Calculated properties

* ThPd2Si2 (I4/mmm), (100) surface, 6.3 Å film: r2SCAN density of states within about 0.2 eV of the Fermi energy 0.575 states/eV per atom
* Zr2AlP (#31): r2SCAN density of states within about 0.4 eV of the Fermi energy 0.339 states/eV per atom